Calculated properties

## rutile magnesium difluoride, P-for-Mg substitution (P_Mg)
DD-RSH-CAM results
shortest P–F bond length, q = +3: 1.58 Å
displacement of P from the lattice site in charge state +3: 0.00 Å
shortest P–F bond length, q = +1: 1.60 Å
displacement of P from the lattice site in charge state +1: 0.03 Å
shortest P–F bond length, q = 0: 1.95 Å
displacement of P from the lattice site in charge state 0: 0.01 Å

## reaction Ru(cyclo[C(C(CH3)2)CHCHC(CH3)CHCH])(chd)* → Ru(chd)* + cyclo[C(C(CH3)2)CHCHC(CH3)CHCH]* on Ru(0001), chd: 1,3-cyclohexadiene
harmonic transition-state theory on r²SCAN+rVV10//rev-vdW-DF2 results
remark: the same calculation in rev-vdW-DF2 missed its lab check on barriers; the path may not begin at the reactant's pose; no saddle was found on the path
log10 kb (s⁻¹ per site, unit coverages) at 300 °C: 3.6

## aluminum(III) oxide (Al2O3) (R-3c), corundum structure, uniaxial tension along [10-10], all other stress components relaxed
r²SCAN results
ε_trans along [-12-10] at ε_axial = +1%: -0.3 %
ε_trans along [-12-10] at ε_axial = +2.5%: -0.7 %
ε_trans along [-12-10] at ε_axial = +5%: -1.5 %
ε_trans along [-12-10] at ε_axial = +7.5%: -2.4 %
ε_trans along [-12-10] at ε_axial = +8.8%: -2.9 %
ε_trans along [-12-10] at ε_axial = +10%: -3.4 %

## zinc-blende Ge0.5Si0.5, Pt-for-Ge substitution (Pt_Ge), ordered model, charge q = 0, n_def = 1×10²⁰ cm⁻³
PBEsol (partly with r²SCAN force constants) + T-matrix and Boltzmann transport results
remark: the same calculation in r2SCAN missed its lab check; rough, as its electronic state depends on the k-points; the real, disordered material conducts heat much less well; rough, as an atom is too loosely held to be harmonic; the force constants are rough
lattice contribution to the thermal conductivity at 200 K: 19.7 W m-1 K-1
lattice contribution to the thermal conductivity at 400 K: 16.1 W m-1 K-1
lattice contribution to the thermal conductivity at 600 K: 13.5 W m-1 K-1

## Ga2O3 with an amorphous structure, Ga atom (bonded to 6 O at 1.90 to 2.09 Å) (the higher in coupling of 2 such), quenched structure 1, no defects
HSE06 on r²SCAN geometries results
remark: such values missed their lab check; a learned potential made the glass
gallium-71 quadrupolar coupling C_Q: 8.1 MHz

## 4H-carborundum, S-for-C substitution (S_C), h configuration on the C sublattice, M(q = +1) = 1 μ_B, M(q = 0) = 0 μ_B
DD-r²SCAN results
remark: such values missed their lab check
vertical emission energy for radiative electron capture at charge state +1: 0.14 eV
vertical absorption energy for exciting an electron from the defect at charge 0 to the conduction band: 1.16 eV
vertical photoluminescence energy for hole capture at charge 0: 2.34 eV
vertical optical ionization energy, hole to the valence band, initial charge state +1: 3.36 eV

## beta-trisilicon tetranitride, Fe_i diffusion, path: the lowest for long-range travel along one line, charge 0
r²SCAN results
remark: the supercell may bias an open shell's anisotropy; not checked against measurements
migration energy Em at ΔV/V0 = -1.5% (hydrostatic): 0.404 eV
migration energy Em at ΔV/V0 = +1.5% (hydrostatic): 0.329 eV
activation energy for migration under -2% biaxial strain in the (001) plane: 0.496 eV
activation energy for migration under +2% biaxial strain in the (001) plane: 0.221 eV
activation energy for migration in the most favorable orientation, uniaxially stressed along [100] to -1% strain: 0.373 eV
activation energy for migration in the most favorable orientation, uniaxially stressed along [100] to +1% strain: 0.325 eV

## a-InZnO (In:Zn = 5:1), H atom (neighbours In at 1.82 Å (which has 5 O); nearest O at 2.59 and 2.65 Å) at interstitial H (charge -1; as H on metal; nearest metals In at 1.8 Å, In at 2.6 Å, In at 2.7 Å, In at 3.0 Å and In at 3.1 Å)
r²SCAN results
remark: such values missed their lab check, which had only other elements; a learned potential made the glass; usually not the lowest form at this charge
²H quadrupole coupling C_Q (eQV_zz/h): 0.044 MHz
quadrupolar asymmetry parameter ηQ: 0.11